Simulation summary

A substitutional Al impurity at the Zn site in double perovskite strontium zinc tungstate (space group No. 14) was studied in r2SCAN with HSE06 band edges (remark: further charges may be stable; The perfect crystal gains by a distortion that a defect or a carrier set off in another calculation, so it is probably unstable at 0 K, and these numbers are for the undistorted form), where its no. of unpaired e⁻ (charge +1) equals 0.00 and its no. of unpaired e⁻ (charge 0) equals 1.
Within r2SCAN+rVV10, SrIrGe (space group P4/nmm) is found to have a distance between the nearest iridium and germanium atoms of 2.48 Å and a distance between the nearest strontium and germanium atoms of 3.19 Å.